First-principles data

NH₃(ads) on CoSi(100) with Co/Si termination by r2SCAN+rVV10//rev-vdW-DF2 (remark: the same calculation in rev-vdW-DF2 missed its lab check on binding energies; the slab's lower magnetic state isn't used) → free energy of adsorption with harmonic vibrational contributions at 200 °C and 10 Pa -0.20 eV, free energy of adsorption with harmonic vibrational contributions at 300 °C and 10 Pa 0.03 eV, free energy of adsorption with harmonic vibrational contributions at 400 °C and 10 Pa 0.25 eV
silicon at the coincidence-lattice interface of molybdenum (110) with the (0001) face of β-phase Si₃N₄, Γ = 1/1.05 atoms/nm², 15:2 interface supercell, twisted by 19.5°, Si₃N₄ lattice strained 3.6% and 1.5% by DFT-r2SCAN (remark: this method missed its lab check; an idealized interface, with no sites tried inside the Si3N4; the fracture surfaces are metastable) → effect of solute on work of separation, per solute atom, Rice-Wang (positive = cohesion-enhancing, negative = embrittling), Mo-side fracture surface carrying the solute -0.54 eV, solute-induced change in work of separation, with the solute on the Mo side after fracture -0.08 J/m²
bare amorphous InGaZnO4, reaction GaMe3 → GaMe2* + Me* (dissociative adsorption), 1.16 nm² cell by r2SCAN+rVV10 (remark: one patch of a glass that a learned potential made) → E_HOMO − E_vac of the slab before the reaction step -7.24 eV, slab LUMO energy relative to vacuum before the reaction step -5.32 eV, change in the cell's outward dipole (with the products adsorbed, from the surface before the step) 0.27 e Å
t-ZrO₂:In (P42/nmc) with 12.5% In on the cation sublattice and 3.12% charge-compensating V_O on the O sublattice, relaxed lattice parameters and positions (zero stress), one Zr₂₈In₄O₆₂ SQS, no configurational averaging by r2SCAN+rVV10 → ECN of In 6.2, average first-shell bond length of In 2.194 angstrom, ECN of Zr 6.7, average first-shell bond length of Zr 2.156 angstrom, ECN of O 3.4, average first-shell bond length of O 2.159 angstrom
Mo (Im3̄m), [111] tensile test at a constant confining pressure of 8 GPa, other stresses relaxed, stress and strain measured from the hydrostatically compressed state by DFT-r2SCAN → H(ε = 1%) − H(ε = 0) in tension 1.4 meV atom⁻¹, H(ε = 2.5%) − H(ε = 0) in tension 8.3 meV atom⁻¹, H(ε = 5%) − H(ε = 0) in tension 31.4 meV atom⁻¹, H(ε = 7.5%) − H(ε = 0) in tension 66.4 meV atom⁻¹, H(ε = 10%) − H(ε = 0) in tension 110.9 meV atom⁻¹, H(ε = 12.5%) − H(ε = 0) in tension 162.1 meV atom⁻¹
the gas-phase reaction TaCl4(OSiH3) → TaCl4 + OSiH3 by a collision-limit estimate on ωB97M(2)//PBE0-D3(BJ) (remark: not checked against measurements) → log10(k∞,max/s⁻¹) at 200 °C -31.6, log10(k∞,max/s⁻¹) at 300 °C -22.8, log10(k∞,max/s⁻¹) at 400 °C -16.6
Rh(211): cyclo[CCCH₂CH₂CHCHCH₂CH]* → cyclo[CCCH₂CH₂CCHCH₂CH]* + H* by optB88-vdW//rev-vdW-DF2 (remark: not checked against measurements) → ΔE_r (each adsorbed species calculated separately) 0.39 eV
reaction W((CH3)3CN)2(N(CH3)2)2* → W(CH3C(CH2)(CH3)N)((CH3)3CN)(N(CH3)2)2* + H* on W(110) by harmonic transition-state theory on r2SCAN+rVV10//rev-vdW-DF2 (remark: the same calculation in rev-vdW-DF2 missed its lab check on barriers) → decadic logarithm of the forward rate coefficient in s⁻¹ at 200 °C 8.1, decadic logarithm of the forward rate coefficient in s⁻¹ at 300 °C 9.0, decadic logarithm of the forward rate coefficient in s⁻¹ at 400 °C 9.6, log10(k_rev/s⁻¹) at 300 °C, per site at unit coverages 1.1, log10 of the fraction of gas-phase collisions with the surface that lead to reaction at 300 °C 0.0
Cl_O defect in a-In-Ga-Zn-O with a cation ratio of In:Ga:Zn = 3:1:1, site-averaged by HSE06 (relaxed in HSE06) (remark: a learned potential made the glass; not checked against measurements) → O vacancy filling energy relative to ½Cl₂ (q = 0 empty, q = +1 filled, E_F at the CBM, negative if exothermic) -1.86 eV, O vacancy filling energy relative to ½Cl₂ (q = +2 empty, q = +1 filled, E_F at the CBM, negative if exothermic) -1.56 eV
amorphous mixed oxide of indium, gallium and zinc in the atomic proportions 3:1:2, O atom (neighbours Zn at 1.95 Å (which has 4 O), In at 2.04 Å (5 O), In at 2.08 Å (5 O); 3.53 Å from the defect) at an O vacancy holding one H (charge -1; as H on metal; the missing O was bonded to 1 In, 1 Ga and 2 Zn; nearest metals Zn at 1.9 Å, Ga at 1.9 Å, Zn at 2.4 Å, In at 3.2 Å and Ga at 3.4 Å) by LAK on r2SCAN geometries (remark: such values missed their lab check; a learned potential made the glass; it may ionize in a larger cell; metals trap two of the electrons, and in HSE06 such forms are almost never as stable as charge +1) → nuclear quadrupole coupling constant C_Q of ¹⁷O 5.00 MHz, quadrupole asymmetry parameter η 0.16
Rh/o-Hf₀.₅Zr₀.₅O₂/Rh stack in short circuit ((001)-oriented Pca2_1 film, (110)-oriented metal), 8 cation planes thick, ordered alloy, fcc Rh strained to fit the film, abrupt single-domain model, polarization counted from cubic fluorite, at the interface that the polarization points away from by r2SCAN+rVV10 (remark: not checked against measurements) → areal number density of film O to electrode Rh contacts 10.1 per nm², minimum d(O–Rh) across the interface (film O, electrode Rh) 1.95 angstrom, average O(film)–Rh(electrode) bond length 2.06 angstrom, areal number density of film Zr to electrode Rh contacts 10.1 per nm², minimum d(Zr–Rh) across the interface (film Zr, electrode Rh) 2.99 angstrom, average Zr(film)–Rh(electrode) bond length 3.45 angstrom
amorphous mixed oxide of indium, gallium and zinc in the atomic proportions 1:3:6, O atom (bonded to 1 Ga and 2 Zn; 3.89 Å from the defect) at interstitial H (charge +1; as a hydroxyl; nearest metals Zn at 2.4 Å, Ga at 2.5 Å, Zn at 2.6 Å, Zn at 2.8 Å and Zn at 2.9 Å) by HSE06 on r2SCAN geometries (remark: such values missed their lab check; a learned potential made the glass) → nuclear quadrupole coupling constant C_Q of ¹⁷O 5.20 MHz